Computed values

Formula & Symmetry & System & Theory & Remark & Result \\
\hline
interstitial Ru in amorphous Ti$_{47}$N$_{33}$O$_{20}$ & - & largest-void insertion with ionic relaxation, mean of the per-site values & RPBE on r2SCAN geometries & the same calculation in r2SCAN missed its lab check; a learned potential made the glass; single hops understate the barrier to diffusion & barrier of the easiest single hop 1.25 eV; solution energy at the easiest hop's saddle (against bulk Ru) 3.06 eV \\
amorphous SiO2 with 4.1 OH per nm² & - & surface O atom (bonded to Si, and to Hf of the adsorbate; level with the adsorbate-free surface's top heavy atom) beside the adsorbed product of the step (O)2HfCl2* + H2O → (O)2HfCl(OH)* + HCl (earlier: HfCl4 binds at O-H and loses Cl as HCl, then the grafted group loses Cl as HCl to another O-H), coverage 0.69 per nm² & r2SCAN ΔSCF on r2SCAN+rVV10 geometries & its lab check passed, but had no case like this; one small patch, and a learned potential made the glass; the surface is metastable, as it has a lower form; the product may have lower forms & core-level O 1s binding energy (from the vacuum level of the adsorbate-free surface, calibrated to one measured line) 537.35 eV; core-level O 1s binding-energy shift (relative to the substrate's own line) -0.85 eV; initial-state part of the O 1s shift (relative to the substrate's own line) -0.47 eV; final-state (screening) part of the O 1s shift (relative to the substrate's own line) -0.38 eV \\
LiAg$_2$Al & Fm$\bar{3}$m, no. 225 & - & DFT (PBEsol) & not checked against measurements & product ρλ of resistivity and mean free path (constant mean free path) 8.64 ×10⁻¹⁶ Ω m² \\
InGaZnO$_4$ in a low-density amorphous state at 5.53 g/cm³ & - & O atom (bonded to 1 In, 1 Ga and 1 Zn; 3.69 Å from the defect) at interstitial H (charge -1; as a hydroxyl; nearest metals Ga at 2.4 Å, Zn at 2.5 Å, Ga at 2.7 Å, In at 2.9 Å and Zn at 3.0 Å) & LAK on r2SCAN geometries & such values missed their lab check; a learned potential made the glass; metals trap two of the electrons, and in HSE06 such forms are almost never as stable as charge +1; includes a lasting rearrangement of the glass & quadrupole coupling C_Q of ¹⁷O 4.45 MHz \\